First-principles data

transition-state theory on rev-vdW-DF2//r2SCAN+rVV10 predicts that the reaction Mo(CO)6 → Mo(CO)5* + CO* at a full inhibitor layer of octylphosphonic acid (bound by OctPO3H2 → PC8H18O3* + ½ H2; 5.0 per nm²) on bare TiN(100) (1.78 nm² cell, gas at 10 Pa) (remark: not checked against measurements; a surface atom is drawn up, over an unknown barrier; from a constrained structure, not a true saddle; its electronic state is in doubt; with estimated vibrations) has a log10 k_fwd (k_fwd in s⁻¹, adsorbed reactant) at 250 °C of -48.1. optB88-vdW//r2SCAN+rVV10 gives the reaction Hf(NMe2)4 → Hf(NMe2)3* + NMe2* (Hf(NMe2)4 = tetrakis(dimethylamido)hafnium) on (2×2)-O/Ru(0001) with 1/4 ML of O at hcp sites (1.01 nm² supercell) (remark: r2SCAN+rVV10 missed its lab check on barriers; an approximate top, which may be no true saddle; crowded by its periodic images; the saddle may be that of another motion) an activation energy from the adsorbed state of 0.24 eV. optB88-vdW//r2SCAN+rVV10 gives the reaction Ru(chd)(CO)3 → Ru(CO)3* + chd* (Ru(chd)(CO)3 = tricarbonyl(1,3-cyclohexadiene)ruthenium) at a full inhibitor layer of pyridine (bound by pyridine → C5H4N* + ½ H2; 4.7 per nm²), less one molecule per cell, on bare Cu(111) surface (1.48 nm² supercell) (remark: not checked against measurements; from a constrained structure, not a true saddle; the inhibitors move aside, over an unknown barrier) an apparent activation energy relative to the separated reactants of 2.07 eV, an activation energy from the adsorbed state of 2.93 eV and a ΔE‡ shift of the TS level by the inhibitor (inhibited − uninhibited, best site on each) of 2.70 eV. transition-state theory on optB88-vdW//r2SCAN+rVV10 predicts that the reaction O-H* + RuCp2 → O-Ru(C5H5)* + CpH (RuCp2 = bis(cyclopentadienyl)ruthenium) on hydroxylated monoclinic HfO2(-111), with 2.3 terminal OH and 2.3 bridging OH per nm² (1.31 nm² cell, gas at 10 Pa) (remark: r2SCAN+rVV10 missed its lab check on sticking probabilities; an upper limit; the reference surface relaxed to a lower form) has a log10 of the site-normalised net rate (s⁻¹) at 150 °C, parallel reactions not considered of -11.5, a log10 of the site-normalised net rate (s⁻¹) at 250 °C, parallel reactions not considered of -9.4, a log10 of the site-normalised net rate (s⁻¹) at 350 °C, parallel reactions not considered of -7.9 and a log10 of the site-normalised net rate (s⁻¹) at 450 °C, parallel reactions not considered of -6.8. r2SCAN+rVV10 gives RuO4 adsorbed on W(110) surface covered by half a monolayer of oxygen on triply coordinated sites in a (2×1) pattern (1.13 nm² supercell) (remark: not checked against measurements; a bond of the adsorbed molecule is much longer than in the gas; includes a rearrangement of the surface) an E_ads of the molecule (negative = bound) of -7.41 eV. transition-state theory on ωB97M-V//r2SCAN+rVV10 predicts that the reaction O-H* + HfCp(NMe2)3 → O-Hf(C5H5)(NMe2)2* + HNMe2 (HfCp(NMe2)3 = (cyclopentadienyl)tris(dimethylamido)hafnium) at a full inhibitor layer of (dimethylamino)dimethyl(octyl)silane (bound by SiMe2(nOct)(NMe2) + H* → SiC10H23* + C2H7N; 2.8 per nm²) on OH-terminated amorphous SiO2 (4.1 OH nm⁻²) (cell footprint 1.45 nm², gas pressure set to 10 Pa) (remark: not checked against measurements; from a constrained structure, not a true saddle; one patch of a glass that a learned potential made; the slab has a lower form; with estimated vibrations) has a log10 k_fwd (k_fwd in s⁻¹, adsorbed reactant) at 250 °C of -33.5. transition-state theory on HSE06-D3(BJ)//r2SCAN+rVV10 predicts that the reaction O-H* + Ru(tmm)(CO)3 → O-Ru(CO)3(tmm·H)* (Ru(tmm)(CO)3 = tricarbonyl(trimethylenemethane)ruthenium) at a full inhibitor layer of bis(dimethylamino)dimethylsilane (bound by SiMe2(NMe2)2 + H* → SiC4H12N* + C2H7N; 2.0 per nm²), less one molecule per cell, on amorphous MoO3 with 4.1 OH per nm² (a model of molybdenum's native oxide) (1.46 nm² cell, gas at 10 Pa) (remark: not checked against measurements; an unconfirmed saddle; one patch of a glass that a learned potential made; with estimated vibrations) has a log10 of the site-normalised net rate (s⁻¹) at 150 °C, parallel reactions not considered of -6.4, a log10 of the site-normalised net rate (s⁻¹) at 250 °C, parallel reactions not considered of -5.5 and a log10 of the site-normalised net rate (s⁻¹) at 350 °C, parallel reactions not considered of -4.9.